Simulation summary

## Mg4Cd4S2AsTe5 (space group P1), close pair
r2SCAN results
closest separation of the As atom pair: 2.625 Å

## SrYAgSTe2 (space group Cmcm), neutral Ag-on-Y antisite, 36-atom cell
r2SCAN results
mean outward relaxation of the nearest neighbours around the defect: -0.052 Å
largest host-atom relaxation distance: 0.330 Å

## Zr<sub>2</sub>Ti<sub>3</sub>Ir (space group R-3m)
r²SCAN+D3(BJ) results
density of states within about 0.4 eV of the Fermi energy: 1.076 states/eV per atom

## Hf3TiSe4Te4 (space group P3m1), Bi substituting for Se (site 3 of 4), 1 in 12
OFR2 results
remark: doubtful: it includes the strain energy of another functional's geometry
energy of substitution: 2.78 eV

## Nb2SC MAX phase (space group P63/mmc), (11-20) surface, 4.9 Å film
AM05 results
vacuum work function: 3.83 eV

## IrPt7 (space group Fm-3m)
r²SCAN+SOC results
density of states within about 0.4 eV of the Fermi energy: 1.357 states/eV per atom

## ZrMnGe, slab model of the (001) surface, about 14 Å thick (on the ordered crystal's own axes), with Ti for the outermost Zr
HSE06 results
density of states within about 0.2 eV of the Fermi energy: 0.313 states/eV per atom

## ordered Zn<sub>0.125</sub>Cd<sub>0.125</sub>Hg<sub>0.75</sub>Te (space group Pm)
Stillinger-Weber (force field) results
shear modulus (VRH average): 15.78 GPa
VRH-averaged elastic modulus E: 42.26 GPa
highest Γ-point phonon frequency of the simulation cell: 248.6 1/cm
mixing enthalpy with respect to Pmn21 CdHg<sub>3</sub>Te<sub>4</sub> and Pmn21 ZnHg<sub>3</sub>Te<sub>4</sub>: 1.337 meV/atom
Hill-averaged Poisson ratio: 0.339
polycrystalline longitudinal elastic wave velocity v<sub>l</sub>: 2.927 km s⁻¹

## Mn<sub>5</sub>B<sub>3</sub> (space group Fmmm)
PBEsol results
density of states within about 0.4 eV of the Fermi energy: 0.857 states/eV per atom
near-E<sub>F</sub> spin polarization: 31.58 %
maximum spin magnetic moment on a single atom: 1.344 μB

## CaAg<sub>4</sub>Al<sub>8</sub>Si (space group P4mm), neutral antisite silicon on the silver sublattice (site 4 of 4), 28-atom cell, from the pure elements
SevenNet-0 (machine-learned potential) results
formation energy: 0.22 eV

## cesium rubidium gadolinium selenide CsRb3Gd4Se8 (space group #166)
HISS results
theoretical energy band gap: 2.82 eV

## Cu<sub>3</sub>Sn (space group P6<sub>3</sub>/mmc), rhenium replacing copper, 1 in 18
r2SCAN results
lattice parameter a: 5.541 Å
unit-cell parameter c: 4.278 Å
average nearest-neighbor distance at the 12-coordinate dopant site: 2.726 Å
volume change per atom: 1.327 %